{"formula": "cyclo[CH(SiH3)CHCHCHCH]/Mo5Si3(110) adsorption system (Si-terminated surface)", "xc": "detailed balance with unit sticking on rev-vdW-DF2", "remark": "this method missed its lab check on binding energies; some starts fell apart, so it may be short-lived", "log10 of the desorption rate constant in s⁻¹ at 200 °C": 0.7, "log10 of the desorption rate constant in s⁻¹ at 300 °C": 4.0, "log10 of the desorption rate constant in s⁻¹ at 400 °C": 6.3}
{"formula": "Mo((CH3)3CN)2(N(CH3)2)2 adsorbed on Si-terminated Mo3Si(110)", "xc": "detailed balance with unit sticking on optB88-vdW//rev-vdW-DF2", "remark": "the same calculation in rev-vdW-DF2 missed its lab check on binding energies", "log10 of the desorption rate constant in s⁻¹ at 200 °C": -10.7, "log10 of the desorption rate constant in s⁻¹ at 300 °C": -4.6, "log10 of the desorption rate constant in s⁻¹ at 400 °C": -0.4}
{"formula": "Al(iPr-amd)(C2H5)2 adsorbed on Al-terminated Ni2Al3(10-11)", "case": "iPr-amd: N,N'-diisopropylacetamidinate", "xc": "detailed balance with unit sticking on r2SCAN+rVV10//rev-vdW-DF2", "remark": "the same calculation in rev-vdW-DF2 missed its lab check on binding energies; some starts fell apart, so it may be short-lived", "log10 of the desorption rate constant in s⁻¹ at 200 °C": 2.6, "log10 of the desorption rate constant in s⁻¹ at 300 °C": 6.2, "log10 of the desorption rate constant in s⁻¹ at 400 °C": 8.6}
{"formula": "Al(CH3CH(CH2)CH3)3 adsorbed on Al/Ru-terminated RuAl(110)", "xc": "detailed balance with unit sticking on optB88-vdW//rev-vdW-DF2", "remark": "the same calculation in rev-vdW-DF2 missed its lab check on binding energies", "log10 of the desorption rate constant in s⁻¹ at 200 °C": -8.8, "log10 of the desorption rate constant in s⁻¹ at 300 °C": -3.8, "log10 of the desorption rate constant in s⁻¹ at 400 °C": -0.3}
{"formula": "CH3CH(CH3)NCHCH3 adsorbate on a Ni/Si-terminated NiSi(010) slab (bulk axes b < a < c)", "xc": "detailed balance with unit sticking on rev-vdW-DF2", "remark": "this method missed its lab check on binding energies", "log10 of the desorption rate constant in s⁻¹ at 200 °C": -3.6, "log10 of the desorption rate constant in s⁻¹ at 300 °C": 0.3, "log10 of the desorption rate constant in s⁻¹ at 400 °C": 3.1}
{"formula": "[CH3][N]1[SiH]2[N]([CH3])[C]12[CH3] adsorbed on Ni(111)", "xc": "detailed balance with unit sticking on optB88-vdW//rev-vdW-DF2", "remark": "the same calculation in rev-vdW-DF2 missed its lab check on binding energies; some starts fell apart, so it may be short-lived", "log10 of the desorption rate constant in s⁻¹ at 200 °C": -19.2, "log10 of the desorption rate constant in s⁻¹ at 300 °C": -12.8, "log10 of the desorption rate constant in s⁻¹ at 400 °C": -8.3}
{"formula": "cyclo[C(CH2)CHCHCHCH] on Al-terminated D0₂₃-type ZrAl3(110)", "xc": "detailed balance with unit sticking on rev-vdW-DF2", "remark": "this method missed its lab check on binding energies", "log10 of the desorption rate constant in s⁻¹ at 200 °C": -3.5, "log10 of the desorption rate constant in s⁻¹ at 300 °C": 0.1, "log10 of the desorption rate constant in s⁻¹ at 400 °C": 2.5}
{"formula": "CH2F2(ads) on Rh(100)", "xc": "detailed balance with unit sticking on rev-vdW-DF2", "remark": "this method missed its lab check on binding energies", "log10 of the desorption rate constant in s⁻¹ at 200 °C": 12.9, "log10 of the desorption rate constant in s⁻¹ at 300 °C": 13.1, "log10 of the desorption rate constant in s⁻¹ at 400 °C": 13.2}
{"formula": "Al(C2H5)3 on the Al/Cu-terminated (101) facet of the θ phase of CuAl2", "xc": "detailed balance with unit sticking on r2SCAN+rVV10//rev-vdW-DF2", "remark": "the same calculation in rev-vdW-DF2 missed its lab check on binding energies; some starts fell apart, so it may be short-lived", "log10 of the desorption rate constant in s⁻¹ at 200 °C": 3.8, "log10 of the desorption rate constant in s⁻¹ at 300 °C": 6.2, "log10 of the desorption rate constant in s⁻¹ at 400 °C": 7.9}
{"formula": "W(C6H6)2(ads) on W(110)", "xc": "detailed balance with unit sticking on rev-vdW-DF2", "remark": "this method missed its lab check on binding energies", "log10 of the desorption rate constant in s⁻¹ at 200 °C": -4.3, "log10 of the desorption rate constant in s⁻¹ at 300 °C": -0.8, "log10 of the desorption rate constant in s⁻¹ at 400 °C": 1.7}
{"formula": "AlCl3 on Al-terminated NiAl(100)", "xc": "detailed balance with unit sticking on rev-vdW-DF2", "remark": "this method missed its lab check on binding energies", "log10 of the desorption rate constant in s⁻¹ at 200 °C": -12.0, "log10 of the desorption rate constant in s⁻¹ at 300 °C": -7.1, "log10 of the desorption rate constant in s⁻¹ at 400 °C": -3.7}
{"formula": "Al(N(CH3)2)3 adsorbed on Al/Cu-terminated η2-CuAl(001) (axes b < c < a)", "xc": "detailed balance with unit sticking on optB88-vdW//rev-vdW-DF2", "remark": "the same calculation in rev-vdW-DF2 missed its lab check on binding energies", "log10 of the desorption rate constant in s⁻¹ at 200 °C": -13.8, "log10 of the desorption rate constant in s⁻¹ at 300 °C": -8.1, "log10 of the desorption rate constant in s⁻¹ at 400 °C": -4.1}
{"formula": "CH3I/ZrSi2(021) (c < a < b setting, Si-terminated)", "xc": "detailed balance with unit sticking on optB88-vdW//rev-vdW-DF2", "remark": "the same calculation in rev-vdW-DF2 missed its lab check on binding energies", "log10 of the desorption rate constant in s⁻¹ at 200 °C": 7.8, "log10 of the desorption rate constant in s⁻¹ at 300 °C": 9.1, "log10 of the desorption rate constant in s⁻¹ at 400 °C": 9.9}
{"formula": "SiF3CH3 on Si/Ti-terminated Ti5Si3(0001)", "xc": "detailed balance with unit sticking on rev-vdW-DF2", "remark": "this method missed its lab check on binding energies; the program warned about an electronic state", "log10 of the desorption rate constant in s⁻¹ at 200 °C": 2.7, "log10 of the desorption rate constant in s⁻¹ at 300 °C": 5.2, "log10 of the desorption rate constant in s⁻¹ at 400 °C": 6.9}
{"formula": "SiBr3N(CH3)2 on the Si/Ti-terminated C54 TiSi2(131) surface (a < b < c setting)", "xc": "detailed balance with unit sticking on r2SCAN+rVV10//rev-vdW-DF2", "remark": "the same calculation in rev-vdW-DF2 missed its lab check on binding energies; some starts fell apart, so it may be short-lived", "log10 of the desorption rate constant in s⁻¹ at 200 °C": 3.8, "log10 of the desorption rate constant in s⁻¹ at 300 °C": 6.2, "log10 of the desorption rate constant in s⁻¹ at 400 °C": 7.8}
{"formula": "Al(Me-amd)(C2H5)2 adsorbed on Al/Ir-terminated IrAl(110)", "case": "Me-amd: N,N'-dimethylacetamidinate", "xc": "detailed balance with unit sticking on r2SCAN+rVV10//rev-vdW-DF2", "remark": "the same calculation in rev-vdW-DF2 missed its lab check on binding energies", "log10 of the desorption rate constant in s⁻¹ at 300 °C": 1.0}
{"formula": "adsorbate cyclo[C(CH3)CH2CH2CH2CH] on a HfN(100) slab with Hf and N both in the terminating layer", "xc": "detailed balance with unit sticking on optB88-vdW//rev-vdW-DF2", "remark": "the same calculation in rev-vdW-DF2 missed its lab check on binding energies", "log10 of the desorption rate constant in s⁻¹ at 200 °C": 4.5, "log10 of the desorption rate constant in s⁻¹ at 300 °C": 6.8, "log10 of the desorption rate constant in s⁻¹ at 400 °C": 8.5}
{"formula": "Si2Cl6–MoSi2(110) adsorption system (tetragonal substrate, molybdenum/silicon surface termination)", "xc": "detailed balance with unit sticking on optB88-vdW//rev-vdW-DF2", "remark": "the same calculation in rev-vdW-DF2 missed its lab check on binding energies", "log10 of the desorption rate constant in s⁻¹ at 200 °C": -4.3, "log10 of the desorption rate constant in s⁻¹ at 300 °C": -0.6, "log10 of the desorption rate constant in s⁻¹ at 400 °C": 2.0}
{"formula": "SiClF3 on Co/Si-terminated CoSi2(110)", "xc": "detailed balance with unit sticking on optB88-vdW//rev-vdW-DF2", "remark": "the same calculation in rev-vdW-DF2 missed its lab check on binding energies", "log10 of the desorption rate constant in s⁻¹ at 200 °C": 12.2, "log10 of the desorption rate constant in s⁻¹ at 300 °C": 12.7, "log10 of the desorption rate constant in s⁻¹ at 400 °C": 13.0}
{"formula": "Ru(CH2CHCHCH2)(PhEt) adsorbed on Ru(0001)", "case": "PhEt: ethylbenzene", "xc": "detailed balance with unit sticking on r2SCAN+rVV10//rev-vdW-DF2", "remark": "the same calculation in rev-vdW-DF2 missed its lab check on binding energies; a bond is so stretched that an adsorbate may be little more than its pieces", "log10 of the desorption rate constant in s⁻¹ at 200 °C": -25.4, "log10 of the desorption rate constant in s⁻¹ at 300 °C": -17.9, "log10 of the desorption rate constant in s⁻¹ at 400 °C": -12.6}